First-principles data

RPBE//rev-vdW-DF2 run on the reaction Ru(MeCp)2* + O* → Ru(MeCp)* + cyclo[C(CH3)(O)CHCHCHCH]* on Ru(0001) (remark: only an estimate, as no saddle converged) finished: reaction barrier referenced to the separately adsorbed reactants = 0.53 eV